Simulation summary

crystal	space group	system	method	remark	result
2H-WSSe	P63mc	sheet, 2 layers	SevenNet-0+D3(BJ) (machine-learned potential)	-	cleavage energy 0.56 J/m²
GaBP2	R3m	-	DFT (PBEsol)	-	formation energy -0.16 eV per atom
NiAl	-	(110) film, about 14 Å thick, with Fe for the outermost Al	DFT (PBE)	-	mean distance to the nearest neighbour 2.476 Å; height between the outermost atoms 12.33 Å; distance from a replaced site to the nearest atom of the rest of the film 2.500 Å
Ru2GeSi	P21	-	DFT (PBE)	-	lowest optical phonon at the zone centre (negative if imaginary) 130.9 cm⁻¹
NbSSe	#164	two-dimensional crystal, 2 layers	PBE+D3(BJ)	-	cleavage energy 0.55 J/m²
AgCu2AuSn2	#107	-	PET-OMAD-S (machine-learned potential)	-	formation energy -0.05 eV per atom
alpha-zirconium monosilicide(100) surface	-	13.9 Å film	MACE-MPA-0 (machine-learned potential)	-	surface energy 2.20 J/m²
SnPtS2Se2	#12	two-dimensional crystal, 3 layers	DFT-LDA	doubtful	electron effective mass 0.50 electron masses
ZnWO4	P2/c	neutral W vacancy, 24-atom cell, from the pure elements	DFT (PBEsol)	-	formation energy 16.89 eV
Ga3AlP3As	Amm2	Pb substituting for Al, 1 in 4	DFT (PBE)	-	lattice constant a 3.979 Å; lattice constant b 7.936 Å; lattice constant c 11.23 Å; mean distance from the doped site to its 4 nearest neighbours 2.704 Å; change in volume per atom 3.023 %
ScInN2	#12	neutral scandium on the indium site (Sc_In), 32-atom cell, from the pure elements	DFT (PBEsol)	-	formation energy -4.54 eV
GaAlNAs	R3m	(11-20) surface, 7.1 Å film	r2SCAN+D3(BJ)	-	electron affinity 4.45 eV